First-principles data

| crystal | system | functional | remark | max. cell-angle deviation from 90° [°] |
|---|---|---|---|---|
| La/W co-substituted anatase TiO2 with 2 La and 1 W on the Ti sublattice per 8 f.u. | lowest in energy of the arrangements tried, cell shape and volume relaxed, space group P1, parent anatase cell axes with a ≤ b | r2SCAN+rVV10 | not checked against measurements; the anatase cell is probably only metastable; the anatase cell is partly reconstructed; another form of the cell is lower in this method | 11.5 |